We ran HSE06 on r²SCAN geometries on an O atom (bonded to 2 In and 1 Ga; 3.81 Å from the defect) at an O vacancy holding two H (charge 0; as two H on metals; the missing O was bonded to 2 In, 1 Ga and 1 Zn; nearest metals Ga at 1.7 Å, Zn at 2.0 Å, In at 2.2 Å, In at 2.6 Å and Zn at 3.3 Å) in amorphous InGaZnO4 (cooled at 3 K/ps) (remark: such values missed their lab check; a learned potential made the glass) and found that its ¹⁷O quadrupole coupling constant (C_Q) is 5.91 MHz.